Computed values

Task: estimate the r²SCAN+rVV10 result for PbBi2Se2S2 (R-3m, no. 166).
Answer: electron effective mass for density of states calculations 0.22 mₑ, effective density of states for electrons at T = 300 K 2.6e+18 per cm³, energy separation to the next conduction band 0.86 eV, hole eff. mass 0.33 mₑ, mdh* 0.32 mₑ and valence-band effective DOS at 300 K 4.5e+18 per cm³

Task: estimate the r²SCAN+U result for TlYCu2F8 (I422, no. 97).
Answer: average QTAIM charge of Tl 0.91 e, average QTAIM charge of Y 2.43 e, average QTAIM charge of Cu 1.41 e and average QTAIM charge of F -0.77 e

Q: What does r²SCAN+U give for Ca2Cr2O7 (P-1, no. 2)?
A: The atomic volume is 12.9 Å^3/atom.

Task: estimate the r2SCAN result for Y5ScP6 (C2/m, no. 12).
Answer: volume-normalized absorption cross section of a small nanosphere in water (400–700 nm) 12 μm²/μm³ and volume-normalized absorption cross section of a small nanosphere in water (700–1350 nm) 4.1 μm²/μm³

Q: What does r2SCAN give for Sr3Al2ZrO9 (P-3m1, no. 164)?
A: The unscreened Drude plasma frequency ħω_p is 1.90 eV, the minimum unscreened plasma energy over polarizations is 1.61 eV, the lowest volume plasmon energy Ep is 1.42 eV, the width of the transparency window above the plasmon is 4.45 eV, the solar absorptance of an opaque sample is 71 % and the light transmittance τv of a 10 nm layer is 95 %.

Q: What does r2SCAN give for Hf5AgSn3 (P63/mcm, no. 193) (remark: metallic, and in good metals electrons carry most of the heat)?
A: The Pugh's ductility index (B/G) is 2.04, the longitudinal sound velocity is 4.15 km/s, the transverse elastic wave velocity vt is 2.26 km/s, the average speed of sound is 2.52 km/s, the TD is 272 K and the κL,min is 0.63 W/m-K.

Task: estimate the r²SCAN+rVV10 result for Sr5Ga2As6 (Pbam, no. 55).
Answer: electron effective mass for density of states calculations 0.61 mₑ, effective density of states for electrons at T = 300 K 1.2e+19 per cm³, energy separation to the next conduction band 0.00 eV, hole eff. mass 0.53 mₑ, mdh* 1.7 mₑ and valence-band effective DOS at 300 K 5.4e+19 per cm³

Task: estimate the r2SCAN result for Sc3Pd2Si4 (C2/m, no. 12).
Answer: N_3d(EF) of Sc in states/(eV·Sc atom) 0.56, N_4d(EF) of Pd in states/(eV·Pd atom) 0.17 and N_3p(EF) of Si in states/(eV·Si atom) 0.18